formula, space group, case, theory, electronic DOS in a window of about ±0.2 eV centered on the Fermi energy [states/eV per atom], mean Fermi velocity ⟨vF⟩ [10⁵ m/s], spin polarization near the Fermi level [%], maximum atom-resolved spin moment [Bohr magnetons]
Fe₂MnPd, "Fm-3m, #225", external pressure of 10 GPa, r2SCAN meta-GGA, 0.757, 3.289, -67.62, 3.351